compound & symmetry & method & Im ε$_{inter}$ at ħω = 0.5 eV & Im ε$_{inter}$ at ħω = 0.75 eV & Im ε$_{inter}$ at ħω = 1 eV & Im ε$_{inter}$ at ħω = 1.25 eV & Im ε$_{inter}$ at ħω = 1.5 eV & Im ε$_{inter}$ at ħω = 2 eV \\
\hline
Heusler GeLiPd$_2$ & Fm$\bar{3}$m, #225 & r2SCAN & 55 & 18 & 7.2 & 4.1 & 3.5 & 4.7 \\